Computed values

Calculations on the monoclinic CaMoO3(010) surface [#14] (outermost layer 2 O, subsurface O, from the bulk band edges) with HSE yield an electron affinity of 2.66 eV.
Calculations on the rhombohedral HgCd4Se5(01-120) surface [#160] (outermost layer HgCd4Se5, subsurface HgCd4Se5, from the bulk band edges) with HSE yield an electron affinity of 5.07 eV.
Calculations on the monoclinic Ba2Cu(PO4)2(100) surface [#12] (outermost layer a half-occupied layer of Cu, subsurface O, from the bulk band edges) with r²SCAN yield an electron affinity of 4.53 eV.
With r²SCAN, we obtain for the trigonal La6TiGe2S14(10-10) surface [#143] (outermost layer S, subsurface S and La, from the bulk band edges) an electron affinity of 3.60 eV.
With HSE, we obtain for the (001) surface of Sr2NiUO6 [P21/c] (ending in half a plane of Sr2O2 over 2 O, from the bulk band edges) an electron affinity of 1.17 eV.
Calculations on the T′-phase Nd2CuO4(101) surface (outermost layer O, subsurface Nd, from the bulk band edges) with r²SCAN (remark: 4f levels left out) yield an electron affinity of 4.59 eV.
Calculations on the tetragonal Zn2SnSiP4(001) surface [#82] (outermost layer a half-occupied layer of P, subsurface ZnSn, from the bulk band edges) with r²SCAN yield an electron affinity of 4.05 eV.
With HSE, we obtain for the tetragonal CaCu2F8(101) surface [#97] (outermost layer F, subsurface F, from the bulk band edges) an electron affinity of 7.74 eV.
Calculations on the (001) surface of Ba2CaUO6 [P21/c] (ending in 2 O over CaU, from the bulk band edges) with r²SCAN yield an electron affinity of 1.93 eV.
Calculations on the (110) surface of La4N2Se3 [C2/c] (ending in LaN over Se, from the bulk band edges) with r²SCAN+rVV10 yield an electron affinity of 2.55 eV.
Calculations on the trigonal LaInWO6(10-12) surface [#163] (outermost layer O, subsurface 2 O, from the bulk band edges) with r²SCAN yield an electron affinity of 4.04 eV.
With HSE, we obtain for the rhombohedral CdZnSe2(11-20) surface [#160] (outermost layer CdZnSe2, subsurface CdZnSe2, from the bulk band edges) an electron affinity of 4.36 eV.
With HSE, we obtain for the monoclinic Ca4Ta2O9(10-2) surface [#14] (outermost layer CaO, subsurface Ca2O, from the bulk band edges) an electron affinity of 0.36 eV.
Calculations on the (101) facet of mitscherlichite (K2CuCl4·2H2O) (outermost layer H, subsurface Cl, from the bulk band edges) with HSE yield an electron affinity of 3.21 eV.
With r²SCAN+rVV10, we obtain for the monoclinic C10H8O6Zn(010) surface [#15] (outermost layer 2 H, subsurface 2 O, from the bulk band edges) an electron affinity of 3.36 eV.
With HSE, we obtain for the triclinic Ba8Al10O5(BO3)12(001) surface [#2] (outermost layer 2 Ba, subsurface O6B, from the bulk band edges) an electron affinity of -0.70 eV.